formula & space group & case & functional & remark & result \\
\hline
Cd$_{6}$S$_{5}$Te & R3, No. 146 & at 6 GPa & PET-MAD-S 1.6+D3(BJ) (machine-learned potential) & - & volume 24.1 Å³ per atom \\
Bi$_{2}$Sn$_{2}$InTl & Pm, No. 6 & - & r2SCAN meta-GGA & doubtful & density of states within about 0.4 eV of the Fermi level 0.457 states/eV per atom \\